First-principles data

1. perovskite calcium ruthenium trioxide, (001) facet, 7.9-Å-thick slab: r²SCAN calculated E_gap 0.00 eV; vs experiment: bulk CaRuO3 (Pnma): band gap 0 eV (a metal, no gap)
2. Fe-Co-Al compound Fe4Co5Al3 [Imm2]: EAM (force field) atomic volume 12.2 A^3/atom
3. Mn2CoNi [I-4m2], Zn substituting for Mn (site 1 of 2), 1 in 16: GGA-PBEsol (remark: doubtful) a-axis lattice constant 3.476 Å, c-axis length 7.054 Å, average distance from the impurity site to the 12 nearest atoms 2.493 Å, relative change in mean atomic volume -0.525 %
4. SnCdTlKTe4 [I222], (010) facet, 16.8-Å-thick slab: vdW-DF-cx conduction band minimum below the vacuum level 4.31 eV
5. rhodium nickel indium boride Rh2NiInB [P4/mmm]: r²SCAN a-axis lattice constant 4.109 Å, c-axis length 3.887 Å, density ρ 9.873 g/cc, nearest-neighbor distance averaged over all atoms 2.165 Å, mean bond length at the B site for 6-fold coordination 2.017 Å
6. rubidium chromium iodide RbCrI3 [P-1], neutral Rb vacancy (V_Rb), pure-element reservoirs, 30-atom supercell: r²SCAN (remark: doubtful: it includes the strain energy of another functional's geometry) formation energy E_f 2.64 eV
7. Pd-Au-Sn compound Pd2Au3Sn2 [C2/m], (010) facet, 5.2-Å-thick slab: HSE12s calculated E_gap 0.00 eV
8. Ca-Ag compound Ca2Ag [I4/mmm]: GGA-PBEsol calculated E_gap 0.00 eV
9. NaO2Cl [C2/c], Br at the Cl position (Br_Cl), 1 out of 6: HSE substitution energy 0.23 eV
10. La-Pd-Sn compound LaPdSn2 [Cmcm], (100) facet, 4.5-Å-thick slab: HISS (remark: doubtful: it includes the strain energy of another functional's geometry) surface energy 0.95 J m⁻²
11. yttrium iridium silicide YIrSi [Pnma], Hf at the Y position (Hf_Y), 6.25% Hf-doped: r²SCAN average DOS within approximately ±0.4 eV of the Fermi level 0.368 states/eV per atom
12. Mg-Zr-In compound MgZrIn6 [P4/mmm]: vdW-DF3-opt1 average DOS within approximately ±0.4 eV of the Fermi level 0.481 states/eV per atom
13. Cu-Al compound Cu3Al4 [R-3m], Sn at the Al position (Sn_Al) (next to 6 Al and 6 Cu), 2.78% Sn-doped: r²SCAN a-axis lattice constant 2.803 Å, c-axis length 43.01 Å, average distance from the impurity site to the 12 nearest atoms 2.780 Å, relative change in mean atomic volume 1.183 %
14. ordered In0.2Al0.6Ga0.2Sb [Cm]: HSE orientationally averaged effective hole mass (harmonic average) 0.153 m0, median optical excitation energy 3.978 eV
15. ordered HfSb0.5As0.25P0.25 [P-3m1]: PET-OMAD-S (machine-learned potential) bulk modulus B 120 GPa
16. lead cadmium iodide PbCdI4 [C2/m]: r2SCAN+D3(BJ) a-axis lattice constant 15.91 Å, length of lattice vector b 4.398 Å, c-axis length 7.764 Å
17. niobium telluride Nb5Te4 [I4/m]: GGA-PBEsol C33 152.5 GPa, C44 66.43 GPa, isotropic Poisson ratio (VRH) 0.298, aggregate compressional wave velocity VP 4.449 km/s, aggregate shear-wave velocity VS 2.387 km/s, Debye temperature from elastic wave velocities 286.3 K
18. Mg2IrCuO6 [R3], neutral Cu vacancy, 40-atom cell, from the pure elements: mBEEF (remark: doubtful: it includes the strain energy of another functional's geometry) formation energy E_f 2.71 eV
19. rubidium nickel hydride Rb2NiH4 [I4/mmm], (100) facet, 11.7-Å-thick slab: GAM calculated E_gap 1.25 eV
20. IrBiS [Pca21]: r²SCAN CBM effective mass 0.94 m0
21. GeSi3C [R3m], Ga substituting for Si (site 3 of 6), 1 in 18: HSEsol average DOS within approximately ±0.4 eV of the Fermi level 0.075 states/eV per atom
22. zirconium sulfide Zr2S [P63/mmc], Sn at the Zr position (Sn_Zr), 1 out of 16: HSE substitution energy 1.22 eV
23. W3SiGe5 [C2]: r²SCAN atomic volume 14.8 A^3/atom
24. zirconium molybdenum sulfide ZrMoS4 [P-3m1], neutral S vacancy (V_S) (site 3 of 4), pure-element reservoirs, 48-atom supercell: rVV10 formation energy E_f 3.44 eV